one-shot HSE06 on r²SCAN+rVV10 orbitals and geometries run on isolated slab with 3 metal-atom layers built from bulk P21/c Hf0.5Zr0.5O2 in the (-111) orientation, alternate-plane Hf/Zr ordering, with in-plane lattice relaxation, areas of the bulk-truncated slab, bare surfaces (remark: not checked against measurements; the k-mesh can miss a band edge) finished: electron affinity from the bulk CBM, averaged over both surfaces = 2.49 eV
r²SCAN+rVV10 run on isolated slab with 6 metal-atom layers built from bulk P21/c HfO2 in the (001) orientation, after adsorption of 1 H2O per 26 Å² on each of the two surfaces (remark: not checked against measurements; sensitive to the arrangement of H; the k-mesh can miss a band edge) finished: electron affinity from the bulk CBM, averaged over both surfaces = 2.56 eV
r²SCAN+rVV10 run on a free-standing (101) film of 7 cation layers cut from non-polar orthorhombic (Pbcn) ZrO2, indexed on a 5.0 × 5.6 × 5.2 Å cell, bare (remark: not checked against measurements; the Pbcn crystal isn't quite a minimum; the k-mesh can miss a band edge) finished: depth of the bulk conduction band minimum below the higher of the two surface vacuum levels = 1.76 eV, χ (bulk CBM, lower-E_vac side) = 1.16 eV